{"formula": "CaLaAuSn", "sg": "F4̄3m, no. 216", "case": "neutral Ca_Sn defect, 32-atom cell, chemical potentials of the pure elements", "xc": "PBEsol", "remark": "doubtful", "defect formation energy [eV]": 1.8}
{"formula": "WMn₂Ga", "sg": "Fm3̄m, no. 225", "case": "neutral Mn_Ga defect, 32-atom cell, chemical potentials of the pure elements", "xc": "rVV10", "defect formation energy [eV]": 0.0}
{"formula": "MgZr₂Al", "sg": "I4/mmm, no. 139", "case": "neutral Va_Mg defect, 32-atom cell, chemical potentials of the pure elements", "xc": "PBEsol", "defect formation energy [eV]": 1.8}
{"formula": "HfPt2S6", "sg": "R-3", "case": "sheet, 2 layers", "xc": "HSE06+D3", "cleavage energy Ecl [J/m^2]": 0.3}
{"formula": "ordered YSe₁.₅S₀.₅", "sg": "P1, no. 1", "xc": "SevenNet-0+D3(BJ) (machine-learned potential)", "atomic volume [Å³/atom]": 25}
{"formula": "CdSn₅O₆", "sg": "P1, no. 1", "xc": "r2SCAN+D3(BJ)", "a-axis length [Å]": 5.384, "lattice parameter b [Å]": 5.819, "c-axis lattice parameter [Å]": 7.631}
{"formula": "Ti6HfIn", "sg": "Amm2", "xc": "SCAN+rVV10", "remark": "doubtful: it includes the strain energy of another functional's geometry", "excess enthalpy over a mechanical mixture of P63/mmc Ti₃In and P63/mmc Ti₃Hf [meV per atom]": 53.92}
{"formula": "ZrIrP", "sg": "P6̄2m, no. 189", "case": "(101̄0) surface plane, 22.1 Å thick layer", "xc": "HSE06", "E_vac − EF [eV]": 3.2}
{"formula": "SrCa5SeTe5", "sg": "Cm", "xc": "PET-MAD-S 1.6+D3(BJ) (machine-learned potential)", "atomic volume [Å³/atom]": 32}
{"formula": "Ni₂SnAs", "sg": "Pmmn, no. 59", "case": "Ge_Sn defect, 1 in every 8 substituted", "xc": "PBEsol", "density of states within about 0.4 eV of the Fermi energy [states/eV per atom]": 0.515}
{"formula": "Pd₄Cu₃As", "sg": "I4/mmm, no. 139", "case": "neutral Pd_As defect, 32-atom cell, chemical potentials of the pure elements", "xc": "vdW-DF3-opt1", "remark": "doubtful: it includes the strain energy of another functional's geometry", "defect formation energy [eV]": 0.2}
{"formula": "Ti₂WRh", "sg": "P4/mmm, no. 123", "case": "(110) surface plane, 8.7 Å thick layer", "xc": "LDA", "density of states within about 0.2 eV of the Fermi energy [states/eV per atom]": 1.127}
{"formula": "K2Li2SnTe4", "sg": "Fmm2", "xc": "vdW-DF-cx", "average electron effective mass [m₀]": 0.42}
{"formula": "Hf₂Ni₃CuAl₂", "sg": "P3m1, no. 156", "case": "(112̄0) surface plane, 8.2 Å thick layer", "xc": "HSE06", "density of states within about 0.2 eV of the Fermi energy [states/eV per atom]": 0.441}
{"formula": "SrGa₂B₂O₇", "sg": "R32, no. 155", "xc": "HSE06", "calculated maximum gap around the Fermi energy [eV]": 5.721, "calculated energy separation between the highest filled and lowest empty states [eV]": 5.721}
{"formula": "SnAl₂O₄", "sg": "Ama2, no. 40", "xc": "HSE06", "calculated maximum gap around the Fermi energy [eV]": 4.665, "calculated energy separation between the highest filled and lowest empty states [eV]": 4.665}